Simulation summary

Crystal & Symmetry & Functional & Result \\
\hline
CaCuAu₃Al₈ & C2/m, No. 12 & DFT (r2SCAN) & mean distance from Cu to its 10 nearest neighbours 2.657 Å; mean distance from Au to its 10 nearest neighbours 2.728 Å \\
Cu3Ag3Sn2Sb2 & Pm & DFT (PBEsol) & mean distance from Cu to its 10 nearest neighbours 2.876 Å \\